First-principles data

Q: What does the mean of r²SCAN and BEEF-vdW give for O adsorbed on monolayer Pt on Ir/Pd(111) under +0.5% strain?
A: The O adsorption energy at 1/4 ML is -1.02 eV, the O adsorption energy from 1/4 to 1/2 ML is -0.533 eV, the O adsorption energy from 1/2 to 1 ML is 0.362 eV, the upright O vibration at 1/4 ML is 443 cm⁻¹ and the energy of swapping the top two layers under oxygen is -0.24 eV/atom.

Task: estimate the PET-MAD (a learned potential, unrelaxed) result for the S_Si impurity at film site 20 in wide sample 7 of the Si/a-Ti0.50Si0.50 interface (local coordination 6 Ti + 2 Si).
Answer: segregation energy from the bulk -1.35 eV

Q: What does OrbMol (a learned potential, on PBE0 structures) give for the insertion channel of the InH + ClH2Si-Cl reaction?
A: The insertion barrier is 69.85 kJ/mol and the reaction energy is -51.39 kJ/mol.

Q: What does PET-MAD (a learned potential) give for atomic oxygen on a -2.5% strained Nb(110) surface?
A: The O adsorption energy at 1/4 ML is -5.74 eV, the O adsorption energy from 1/4 to 1/2 ML is -5.43 eV, the O adsorption energy from 1/2 to 1 ML is -4.93 eV and the upright O vibration at 1/4 ML is 488 cm⁻¹.

Task: estimate the PET-MAD (a learned potential, unrelaxed) result for Se_Si on the film side of the a-Ti0.50(Si,Ge)0.50/Si0.5Ge0.5 contact (wide sample 1, site 2, neighbors: 2 Ti + 1 Ge + 2 Si).
Answer: segregation energy from the bulk -2.15 eV

Q: What does PET-MAD (a learned potential) give for Ga migration along the Si⁰-Si¹⁺-O path at the Si(110)/SiO2 interface (model A, entry 60: Si-Si bond length 2.45 Å, Si-O-Si bond angle 150°)?
A: The formation energy relative to the atom in crystalline Si is 2.21 eV and the migration barrier is 0.61 eV.

Task: estimate the PET-MAD (a learned potential) result for oxygen on a monolayer of Re on Ru on Os(0001).
Answer: O adsorption energy at 1/4 ML -4.40 eV, O adsorption energy from 1/4 to 1/2 ML -4.43 eV, O adsorption energy from 1/2 to 1 ML -3.80 eV and upright O vibration at 1/4 ML 524 cm⁻¹

Task: estimate the the mean of r²SCAN and BEEF-vdW result for O on 2 ML Pd/Pt(111) under +2.2% strain.
Answer: O adsorption energy at 1/4 ML -1.42 eV, O adsorption energy from 1/4 to 1/2 ML -0.832 eV, O adsorption energy from 1/2 to 1 ML 0.328 eV, change in work function at 1/4 ML 0.52 eV, upright O vibration at 1/4 ML 405 cm⁻¹ and energy of swapping the top two layers under oxygen 0.00 eV/atom

Q: What does PET-MAD (a learned potential, unrelaxed) give for B_Si in the film at the a-Ti0.50Si0.50/Si interface (sample 13, site 2, neighbors: 4 Ti, 3 Si)?
A: The segregation energy from the bulk is -0.276 eV.

Task: estimate the PET-MAD (a learned potential) result for a Σ3(111) grain boundary in Cu with S for its roomy atom and its tight atom taken out, in a 5-fold cell.
Answer: segregation energy per defect -0.232 eV, boundary energy 0.44 J/m² and excess volume 0.798 Å

Task: estimate the PET-MAD (a learned potential) result for Si migration along the Si³⁺–O–Si⁴⁺ path at the Si(111)/SiO2 interface (model A, across-type path 6, Si–O–Si angle 131°).
Answer: formation energy relative to the atom in crystalline Si 3.95 eV and migration barrier 0.907 eV

Q: What does r²SCAN (VASP, relaxed) give for S substituting for Ge in the amorphous layer at the Ti0.33(Si,Ge)0.67/Si0.5Ge0.5 interface (site 1, coordinated by 1 Ti, 3 Ge and 1 Si, sample 1)?
A: The segregation energy from the bulk is -2.32 eV, the shift of the electron barrier is -0.0557 eV and the volume added by the dopant is 18.2 Å³.

Task: estimate the r²SCAN (our DFT code, four layers) result for oxygen on V(110).
Answer: O adsorption energy at 1/4 ML -5.44 eV and change in work function at 1/4 ML -0.28 eV

Q: What does HSE06+SOC give for Ga for Si in plane 3 (site 1, with 4 Si as neighbours) at a contact of amorphous Ti0.50Si0.50 on Si, sample 22?
A: The segregation energy from the bulk is -0.493 eV and the shift of the electron barrier is 0.598 eV.

Task: estimate the PET-MAD (a learned potential) result for an amorphous SiO2 network with one oxygen atom missing and iodine diffusing along Si³⁺-Si³⁺-O (entry #3, Si-Si = 2.32 Å, Si-O-Si = 119°).
Answer: formation energy relative to the atom in crystalline Si -2.93 eV and migration barrier 3.48 eV

Task: estimate the PET-MAD (a learned potential) result for a (10-15) grain boundary in Ru with C in hole 1 and C in hole 2 and O for its roomy atom.
Answer: segregation energy per defect -0.976 eV, boundary energy 0.266 J/m² and excess volume 0.789 Å

Q: What does r2SCAN meta-GGA give for Si-site P at the junction of amorphous Ti0.50(Si,Ge)0.50 with Si0.5Ge0.5 (sample no. 7, layer 3, site no. 1, local environment: 3 Ge, 1 Si)?
A: The volume added by the dopant is -0.101 Å³, the energy left once the dopant is taken out is 0.00010 eV and the volume change left once the dopant is taken out, in size is 0.042 Å³.

Q: What does r²SCAN (our DFT code, on VASP's structure) give for the Sb dopant occupying Si site 4 in plane 2 of an amorphous Ti0.50Si0.50 contact to Si (1 Ti and 4 Si nearest neighbors, sample 15)?
A: The segregation energy from the bulk is -0.669 eV and the shift of the electron barrier is -0.229 eV.

Q: What does LDA (SIESTA, on a learned potential's structure, single-ζ) give for a Σ3(112) grain boundary in iridium with boron segregated to interstitial site 1, in a 2-fold cell?
A: The specific resistance is 0.5218 fΩ m².

Task: estimate the a tunnelling model on r²SCAN (our DFT code, unrelaxed) result for interstitial B in the amorphous film of an a-Ti0.50(Si,Ge)0.50/Si0.5Ge0.5 contact (site 3, 3 Ti, 4 Ge and 1 Si neighbors, sample 16).
Answer: log10 of the contact resistivity in Ω cm² -9.18

Task: estimate the a tunnelling model on r²SCAN (VASP, relaxed, k points: 4, spin orbit: False) result for Sb for Ge in plane 4 (site 1, with 4 Ge as neighbours) at a contact of amorphous Ti0.50Ge0.50 on Ge, sample 1.
Answer: log10 of the contact resistivity in Ω cm² -9.60

Q: What does HSE06 (VASP, free layers: 2, k points: 12, layers: 4) give for the rhenium (0001) surface with adsorbed O atoms?
A: The O adsorption energy at 1/4 ML is -3.64 eV, the O adsorption energy from 1/4 to 1/2 ML is -3.42 eV, the O adsorption energy from 1/2 to 1 ML is -2.93 eV and the change in work function at 1/4 ML is 0.077 eV.

Q: What does PET-MAD (a learned potential) give for oxygen on Pt(111) at +2.5% strain?
A: The O adsorption energy at 1/4 ML is -2.30 eV, the O adsorption energy from 1/4 to 1/2 ML is -1.70 eV, the O adsorption energy from 1/2 to 1 ML is -0.714 eV and the upright O vibration at 1/4 ML is 424 cm⁻¹.

Q: What does PET-MAD (a learned potential, unrelaxed) give for substitutional S on Si site 1 of plane 4, with 4 Si nearest neighbors, in sample 4 of an amorphous Hf0.50Si0.50 contact to Si?
A: The segregation energy from the bulk is -0.11 eV.

Task: estimate the HSE06 (Psi4) result for H3Si–NH2 bond insertion by AlH.
Answer: binding energy of the complex 53.82 kJ/mol and reaction energy -178.85 kJ/mol

Q: What does PET-MAD (a learned potential, unrelaxed) give for substitutional C on Si site 1 (1 Ti, 1 Ge and 3 Si neighbors) in plane 1 of the amorphous Ti0.50(Si,Ge)0.50/Si0.5Ge0.5 interface (sample 17)?
A: The segregation energy from the bulk is -0.272 eV.

Q: What does HSE06 hybrid DFT give for beryllium diffusion via Si⁰–Si²⁺–O in Si(001)/SiO2 interface model A (entry 30, d(Si–Si) = 2.39 Å, ∠Si–O–Si = 141°) with charge q = +1?
A: The energy change in the hop is -0.648 eV and the migration barrier is 0.245 eV.

Task: estimate the MP2 (Psi4) result for free H2FSi-OH.
Answer: Si-O bond energy 5.891 eV and reaction energy with a CF radical -2.457 eV

Q: What does PET-MAD (a learned potential) give for oxygen on Mg_ML/Ta(110)?
A: The O adsorption energy at 1/4 ML is -5.62 eV, the O adsorption energy from 1/4 to 1/2 ML is -6.19 eV, the O adsorption energy from 1/2 to 1 ML is -4.40 eV and the upright O vibration at 1/4 ML is 230 cm⁻¹.

Task: estimate the r2SCAN meta-GGA result for a Σ19(331) grain boundary in Cu with B in hole 1 and H in hole 2.
Answer: segregation energy per defect -0.622 eV, boundary energy -0.516 J/m², excess volume 0.635 Å and specific resistance 0.561 fΩ m²

Task: estimate the the mean of r²SCAN and BEEF-vdW result for O2 on the (0001) face of titanium with 3/8 of a monolayer of O adatoms at sites away from the pair.
Answer: O2 dissociation barrier 0.00 eV, O2 dissociative adsorption energy -11.2 eV and work function before O2 arrives 4.47 eV

Task: estimate the PET-MAD (a learned potential, unrelaxed) result for Se_Si in the film at the a-Ti0.50Si0.50/Si interface (sample 10, site 4, neighbors: 5 Ti, 2 Si).
Answer: segregation energy from the bulk -1.60 eV